DFT results

Task: estimate the PBEsol on HSE06 geometries result for the aluminum–fluorine complex (Al(Ti)–F(O)) in rutile (TiO2) (charge -1, spin 1/2, about C1 symmetry, nucleus: Ti with 6 O at 1.88 to 2.06 Å, 2.89 Å from the atom with the most spin) (remark: not checked against measurements).
Answer: nuclear quadrupole coupling constant CQ of ⁴⁷Ti 16.7 MHz